Crystal  Symmetry  System  Functional  Result  experiment
Be5 Ti1  P6/mmm  -  r2SCAN meta-GGA  elastic constant C33 307.7 GPa; elastic constant C44 175.1 GPa; Poisson's ratio (Hill average) 0.103; longitudinal speed of sound in a polycrystal 10.77 km/s; transverse speed of sound in a polycrystal 7.165 km/s; elastic Debye temperature 1105 K  -
Sr2LaNbO6  R-3  -  r2SCAN meta-GGA  static permittivity 61.4  Sr(La0.5Nb0.5)O3 (alloy, P21/c): static permittivity 37 (ceramic, microwave)
base-centered orthorhombic (BCO) NiTi  -  -1% biaxial strain in the (001) plane  MACE-MPA-0 (machine-learned potential)  energy relative to the unstrained cell 1.379 meV/atom; mean in-plane stress, positive in tension -1.616 GPa  -
cubic GaN  -  -  HSE06 hybrid DFT  theoretical band gap 2.99 eV  band gap 3.3 eV (zincblende, 0 K)